Simulation summary

The (1 1 0) surface of cubic FeTa (Pm-3m, #221) (film 8.6 angstroms in thickness) was studied in HISS (remark: doubtful: it includes the strain energy of another functional's geometry), where its surface energy equals 2.88 J/m². The (100) surface of BaS3 (Aea2) (3.4 Å film) was studied in r²SCAN, where its surface energy equals 0.33 J/m². Within r2SCAN+SOC, the (010) surface of Pd3Ge (Pnma) (7.8 Å film) (remark: doubtful: it includes the strain energy of another functional's geometry) is found to have a surface energy of 1.63 J/m². Within r2SCAN+D3(BJ)+SOC, the (1 1 0) surface of orthorhombic GeSi3Ti2 (Pmm2, #25) (film 9.0 angstroms in thickness) is found to have a surface energy of 1.83 J/m². Within SevenNet-0 (machine-learned potential), the (110) surface of Ir4CuAl5 (P4/mmm) (8.4 Å film) is found to have a surface energy of 1.42 J/m². The (1 0 1) surface of tetragonal MoN4Ti4 (I4/m, #87) (film 10.7 angstroms in thickness) was studied in r²SCAN, where its surface energy equals 2.68 J/m². Within TM, the (1 0 0) surface of tetragonal I5K2Mn (I4mm, #107) (film 4.2 angstroms in thickness) (remark: doubtful: it includes the strain energy of another functional's geometry) is found to have a surface energy of 0.13 J/m². Within HSE06, the (1 1 0) surface of cubic AuSn (Pm-3m, #221) (film 9.9 angstroms in thickness) (remark: doubtful: it includes the strain energy of another functional's geometry) is found to have a surface energy of 0.38 J/m². The (10-10) surface of hexagonal Cd3SSeTe (P63mc, #186) (film 3.8 angstroms in thickness) was studied in PBEsol, where its surface energy equals 0.24 J/m². The (11-20) surface of rhombohedral CrFrSe2 (R-3m, #166) (film 5.8 angstroms in thickness) was studied in HSE06 (remark: doubtful: it includes the strain energy of another functional's geometry), where its surface energy equals 0.34 J/m². Within PBEsol, the (0 0 1) surface of orthorhombic BaO3Sn2 (Imma, #74) (film 5.1 angstroms in thickness) is found to have a surface energy of 0.30 J/m². Within r²SCAN, the (1 1 0) surface of tetragonal Al3Co2Rh (P4/mmm, #123) (film 8.2 angstroms in thickness) (remark: doubtful) is found to have a surface energy of 2.18 J/m². Within HSE06, the (10-10) surface of trigonal O5Sc2Zn2 (P-3m1, #164) (film 11.0 angstroms in thickness) is found to have a surface energy of 1.14 J/m². Within r²SCAN, the (100) surface of Sr2CaZn9 (C2/m) (9.0 Å film) is found to have a surface energy of 0.67 J/m². The (1 0 0) surface of tetragonal RhV7 (I4/mmm, #139) (film 4.2 angstroms in thickness) was studied in SevenNet-0 (machine-learned potential), where its surface energy equals 2.80 J/m². The (001) surface of Ti5VIr6 (Immm) (12.1 Å film) was studied in vdW-DF-cx (remark: doubtful: it includes the strain energy of another functional's geometry), where its surface energy equals 3.21 J/m². Within optPBE-vdW, the (1 0 0) surface of orthorhombic AlCaSiZn2 (Imm2, #44) (film 12.0 angstroms in thickness) (remark: doubtful: it includes the strain energy of another functional's geometry) is found to have a surface energy of 0.99 J/m². Within r²SCAN, the (10-10) surface of hexagonal Al2In3Ti3 (P-62m, #189) (film 6.4 angstroms in thickness) is found to have a surface energy of 1.43 J/m². The (0 1 0) surface of monoclinic BiCa2Pd2 (C2/c, #15) (film 8.5 angstroms in thickness) was studied in PBEsol, where its surface energy equals 0.81 J/m². Within r²SCAN, the (10-10) surface of hexagonal CaPtSn (P-62m, #189) (film 6.4 angstroms in thickness) is found to have a surface energy of 0.96 J/m². The (1 1 0) surface of tetragonal Cu4Mg5Pd (P4/mmm, #123) (film 8.8 angstroms in thickness) was studied in r2SCAN+SOC (remark: doubtful: it includes the strain energy of another functional's geometry), where its surface energy equals 1.10 J/m². Within r2SCAN+SOC, the (1 0 0) surface of tetragonal AcN4VZn2 (I-42m, #121) (film 13.4 angstroms in thickness) (remark: doubtful: it includes the strain energy of another functional's geometry) is found to have a surface energy of 1.40 J/m². The (1 0 0) surface of orthorhombic InN4ScY2 (Pmm2, #25) (film 11.9 angstroms in thickness) was studied in HSE06, where its surface energy equals 0.97 J/m². The (10-10) surface of trigonal CuPd2Pt3 (P-3m1, #164) (film 4.7 angstroms in thickness) was studied in PBEsol, where its surface energy equals 2.05 J/m². Within PBEsol, the (0 1 0) surface of monoclinic O3SrTi (P21/m, #11) (film 7.7 angstroms in thickness) is found to have a surface energy of 0.78 J/m². The (1 1 0) surface of orthorhombic FeNTi3 (Cmcm, #63) (film 5.7 angstroms in thickness) was studied in LDA (remark: doubtful: it includes the strain energy of another functional's geometry), where its surface energy equals 2.58 J/m². The (010) surface of Cd3Hg2S2Te3 (Cm) (8.8 Å film) was studied in PET-OMat-S (machine-learned potential), where its surface energy equals 0.14 J/m². The (0 0 1) surface of orthorhombic GeNbTa (Pnma, #62) (film 12.7 angstroms in thickness) was studied in rev-vdW-DF2 (remark: doubtful: it includes the strain energy of another functional's geometry), where its surface energy equals 2.40 J/m². Within MACE-MPA-0 (machine-learned potential), the (0 1 0) surface of orthorhombic NbNiTa (Fddd, #70) (film 4.2 angstroms in thickness) is found to have a surface energy of 2.32 J/m². The (110) surface of LaAgZn2 (Fm-3m) (9.7 Å film) was studied in r2SCAN+SOC, where its surface energy equals 0.91 J/m². The (1 0 0) surface of tetragonal B2CNi2Yb (I4/mmm, #139) (film 6.9 angstroms in thickness) was studied in HSE06 (remark: doubtful: it includes the strain energy of another functional's geometry), where its surface energy equals 1.93 J/m². The (10-10) surface of hexagonal Hf6NiSe2 (P-62m, #189) (film 6.3 angstroms in thickness) was studied in PET-OMat-S (machine-learned potential), where its surface energy equals 1.04 J/m².